DFT results

BiSb₃S₃ (space group R3̄m) was studied in r2SCAN+rVV10, where its average DOS within approximately ±0.4 eV of the Fermi level equals 0.086 states/eV per atom.
Within r2SCAN, Ag₄Zn₂TiGeS₈ (space group C2) (in the Ag₄Zn₂TiGeSe₈ lattice) is found to have an electron effective mass of 0.33 m_e.
C₄H₂₀B₄Cl₂N₂O₆ (space group P1̄) was studied in rVV10 (remark: doubtful), where its orientationally averaged effective hole mass (harmonic average) equals 6.978 m_e.
Nb₂Cr₃ (space group I4/mmm) was studied in PBEsol, where its average DOS within approximately ±0.2 eV of the Fermi level equals 0.692 states/eV per atom.
Ca₈Bi₃SbO₂ (space group Amm2) was studied in MACE-MPA-0 (machine-learned potential), where its E_form equals -1.58 eV per atom.
Mn₂CoS₂O₄ (space group Cm) was studied in HISS, where its calculated band gap equals 0.00 eV.
NaScO2 (space group R-3m) was studied in r2SCAN (remark: doubtful), where its orientationally averaged effective hole mass (harmonic average) equals 0.980 m_e.
Within PBEsol, GaAl₇N₂As₆ (space group Pm) is found to have an E_form of -0.40 eV per atom.
Within PBEsol+SOC, VAu₄ (space group C2/m) (under biaxial strain of +3% in the (100) plane) is found to have a calculated band gap of 0.00 eV.
Within PET-OMat-S (machine-learned potential), Ti₅W (space group Amm2) is found to have an E_form of 0.06 eV per atom.
Within HSE06, SnSbF₅ (space group P1) (in the GeSbF₅ lattice) is found to have a calculated smallest direct gap of 5.139 eV.
Within PET-OMat-S (machine-learned potential), Sc₂Cu₂Al (space group Immm) is found to have a lowest Γ-point phonon frequency excluding acoustic modes (imaginary reported as negative) of 121.6 1/cm.
CoPd₄In₃ (space group P2/m) (under biaxial strain of -0.8% in the (001) plane) was studied in HSE06, where its calculated band gap equals 0.00 eV.
LaCrO₄ (space group I4₁/a) (ferromagnetic (001) planes stacked antiferromagnetically) was studied in HSE06, where its calculated smallest direct gap equals 2.436 eV and its highest spin magnetic moment among all atomic sites equals 0.989 μ_B.
Within r2SCAN, PbZnTe₂ (space group R3̄m) (external pressure of 0.5 GPa) is found to have an average DOS within approximately ±0.2 eV of the Fermi level of 0.115 states/eV per atom.
Mg4Pt3Al (space group P4/mmm) (on the lattice of Mg4Pt3In) was studied in r2SCAN, where its average DOS within approximately ±0.2 eV of the Fermi level equals 0.308 states/eV per atom.